With r2SCAN+SOC, we obtain for TiS₂ in R-3m (remark: The undoped crystal's own electrons and holes change the coefficient by 10 μV/K or more up to 10¹⁹ per cm³ at 300 K, up to 10²⁰ at 600 K and up to 10²⁰ at 900 K, and the second set's often at heavier doping and lower temperature too. Those values hang on the gap, and on giving electrons and holes the same relaxation time. r2SCAN usually makes a gap too narrow. HSE06 gives these bands a gap of 0.61 eV) a undoped carriers of each sign (300 K) of 1.8e+18 per cm³, a undoped carriers of each sign (600 K) of 2.3e+19 per cm³ and a undoped carriers of each sign (900 K) of 7.5e+19 per cm³.